Simulation summary

orthorhombic MgTa2S4 (Imm2) by LDA (remark: doubtful: the gap is so narrow that the bands may be crossed or inverted) -> calculated smallest direct gap 0.404 eV
trigonal Ga2TeS (P-3m1), P-3m1 order with 17% unlike pairs by HSE06+D3 -> volume 26.3 Å³ per atom
tetragonal Ti2Cu2GeSiSb2 (P-4m2), on the lattice of Zr2Cu2GeSiSb2 by PBEsol -> calculated band gap 0.00 eV
rhombohedral BiZnPTe (R-3m), +0.5% biaxial strain in the (0001) plane by LDA -> calculated band gap 0.48 eV
In3GaBP5 (R3m), on the lattice of In3GaBAs5 by PBEsol -> density of states within about 0.2 eV of the Fermi level 0.035 states/eV per atom
Co2Cu3NiAl6 (Pm) by MS-PBEl -> calculated band gap 0.00 eV
rhombohedral Ir3Mg4 (R-3m), on the lattice of Ir3In4 by LDA -> density of states within about 0.2 eV of the Fermi level 0.979 states/eV per atom
monoclinic S (P2_1/c), at 8 GPa by AK13 -> mean electron mass 1.20 electron masses
tetragonal BaV5O8 (P4/m), on the lattice of BaNb5O8 by PBEsol -> calculated band gap 0.00 eV
monoclinic Al3BNAs3 (Cm) by HSE06 -> calculated band gap 0.00 eV
monoclinic CoPtAl2 (P2_1), -1.5% uniaxial strain along [100] by PBEsol -> net moment 0.14 μB per atom
tetragonal NbMo2O6 (P4_2/mnm) by PBEsol -> density of states within about 0.4 eV of the Fermi level 0.406 states/eV per atom
Pb5SnTe6 (C2/m) by HSE06 -> lattice constant a 7.947 Å, lattice constant b 13.76 Å, lattice constant c 7.949 Å, density 7.779 g/cm³, mean distance to the nearest neighbour 3.219 Å, β of the conventional cell 109.5 °
trigonal TaWSSe3 (P-3m1), at 8 GPa by LDA -> density of states within about 0.4 eV of the Fermi level 0.378 states/eV per atom
monoclinic K2Mg2SbBi (P2_1/m) by HSE06 -> calculated band gap 1.38 eV
monoclinic Tl2CuMnCl6 (C2/m), spins parallel by HSE06 -> largest spin moment on one atom 4.216 μB
V4Fe5Ga (P4/mmm) by OFR2 -> calculated band gap 0.00 eV
trigonal NaAlS2 (P-3m1) by PBEsol -> mean electron mass 0.46 electron masses
tetragonal Rb2LiAuH6 (I4/mmm), +0.5% uniaxial strain along [100] by r²SCAN -> energy relative to the unstrained cell 0.004 meV/atom, uniaxial stress, positive in tension 0.132 GPa
monoclinic CuZr (Cm), -4.5% uniaxial strain along [001] by WC -> density of states within about 0.2 eV of the Fermi level 1.009 states/eV per atom
rhombohedral Rb2K2MgBi2 (R-3m) by GAM -> energy of formation -0.12 eV per atom
trigonal Rb2CuNiCl6 (P-3m1) by LDA -> net moment 0.10 μB per atom
triclinic Y2Ag2MgGa2 (P-1), P-1 order by HSE06 -> calculated band gap 0.00 eV
Nb3Mo3PbGe (R3), +2% uniaxial strain along [0001] by PBEsol -> density of states within about 0.2 eV of the Fermi level 0.443 states/eV per atom, energy relative to the unstrained cell 4.503 meV/atom, uniaxial stress, positive in tension 4.260 GPa
InSiP (R3m) by BLYP -> calculated band gap 0.55 eV
orthorhombic In4N2AsSb (Pmm2) by r²SCAN -> bulk modulus 78 GPa
YBi (Pm-3m) by rMS-RPBEl -> density of states within about 0.2 eV of the Fermi level 1.036 states/eV per atom
tetragonal CrCoPt6 (P4mm), -1% biaxial strain in the (001) plane by HSE06 -> net moment 0.00 μB per atom
orthorhombic BeHgCdS3 (Imm2), on the lattice of BeHgZnS3 by r²SCAN -> median energy of the optical transitions 6.446 eV
Ca2PbBiO6 (R3) by r²SCAN -> lattice constant a 5.815 Å, lattice constant c 15.03 Å, density 6.703 g/cm³, mean distance to the nearest neighbour 2.205 Å, shortest distance from Pb to its first shell of neighbours 2.171 Å, longest distance from Pb to its first shell of neighbours 2.273 Å
rhombohedral AlGa4NP4 (R3m), -4.5% biaxial strain in the (0001) plane by PET-OMat-S (machine-learned potential) -> energy relative to the unstrained cell 48.20 meV/atom, mean in-plane stress, positive in tension -9.710 GPa
GaAl3N3Sb (P3m1) by SCAN (remark: doubtful: it includes the strain energy of another functional's geometry) -> energy of formation -1.07 eV per atom